diamond cubic Si (Fd-3m), Te on Si's site next to interstitial H, in its lowest form at each charge / DD-r2SCAN / lowest principal value of the force dipole tensor at defect charge q = +1, Fermi level at the top of the valence band (positive when it dilates the crystal) 8.9 eV / intermediate principal double-force moment of the defect (elastic dipole, positive = expansive), charge +1, Fermi level at the top of the valence band 8.9 eV / largest eigenvalue of the defect force-dipole tensor at charge +1, with the Fermi level at the valence band edge (positive when the defect expands the lattice) 12.2 eV
HF-exposed β-Si₃N₄(10-10) with 4.5 NH₂/nm² and 4.5 NH/nm², after 1.5 HF/nm² had adsorbed, removal of one surface atom as NH3(g), 1.32 nm² cell / rev-vdW-DF2//r2SCAN+rVV10 (remark: not checked against measurements; an upper bound) / lowest removal energy found among the sites, with any ligands supplied by the surface 0.46 eV
the aqueous cleavage of the Ge-O bond of Ge(OGeH3)(OH)2-OGeH3 (a cluster model of GeO2) by HF2⁻, 3 further explicit waters, etchant at 1 mol/L, associative path / LC-ωPBE-D3(BJ)/SMD//B3LYP-D4 (remark: this method missed its lab check) / ΔG of the product complex vs. separated reactants (25 °C) 3.2 kJ mol⁻¹
amorphous oxide with a metal composition of In:Ga:Zn = 2:1:1, Zn atom (bonded to 4 O; 3.00 Å from the defect) at an O vacancy with one H 2.2 Å away (charge -1; as H on metal; the missing O was bonded to 1 In and 2 Ga; the metals nearest to the vacant site are Ga at 1.0 Å, Ga at 1.8 Å, In at 2.7 Å, In at 3.0 Å and Zn at 3.4 Å) / DFT-r2SCAN (remark: not checked against measurements; a learned potential made the glass; metals trap two of the electrons, and in HSE06 such forms are almost never as stable as charge +1; without the cell's charged background, about 0.2 eV higher per unit of positive charge; with the core hole its sign may differ) / initial-state zinc 1s core-electron binding energy minus its mean value in the film without defects -0.17 eV / initial-state Zn 1s core-level binding energy shift relative to the same atom in the defect-free structure 0.12 eV
indium zinc oxide (amorphous, 1 In per 2 Zn), In atom (bonded to 6 O at 2.08 to 2.25 Å), defect-free, quenched sample 5 / DFT-r2SCAN (remark: such values missed their lab check, which had only other elements; a learned potential made the glass) / quadrupole coupling constant C_Q of ¹¹⁵In -155 MHz / ηQ 0.56
atomic I adsorbed on Ru(0001) precovered with 1.9 chd per nm², 1.59 nm² cell, chd: 1,3-cyclohexadiene / rev-vdW-DF2 (remark: this method missed its lab check on clean surfaces; the clean surface's cell may differ in width) / adsorption energy relative to that on the clean surface (positive = destabilized) 0.12 eV
a-As₂Se₃, reaction As-Se + HCl → As-Cl + H-Se of one molecule with one As-Se bond, lowest found in a search over such bonds / r2SCAN on r2SCAN+rVV10 geometries (remark: the same calculation in r2SCAN+rVV10 missed its lab check on reaction energies; a learned potential made the glass) / energy of the product minus that of the free molecule plus the empty glass 0.03 eV
gas-phase ion-pair formation e⁻ + SbCl2(SMe) → SbCl2⁻ + SMe⁺ (rearranged) + e⁻ / r2SCAN-D4//ωB97X-D3(BJ) (remark: not checked against measurements; a ground state's spin is unsure) / thermodynamic energy threshold E_thr at 0 K 8.71 eV